crystal, system, theory, mean bond length ⟨r⟩ of the stretching bonds [Å], axial component of the bond's Cartesian interatomic force constant [eV/Å²], contribution of the assigned motion to the band [%]
alpha-cristobalite SiO2 (101) surface carrying 4.9 × 10¹⁴ single silanols/cm², "band of the Si-O stretch of OH bonded to Si (mixed with the bend of OH bonded to Si; motion of the slab's own bonds; the higher in wavenumber of 2 such; one mode per cell) at the reacting site before the step O-HfCl2(OH)* + H2O → O-HfCl(OH)2* + HCl (earlier: HfCl4 binds at O-H and loses Cl as HCl, then H2O replaces the grafted group's Cl with OH, releasing HCl), supercell cross-section 1.6 nm²", r²SCAN+rVV10, 1.614, 28.0, 52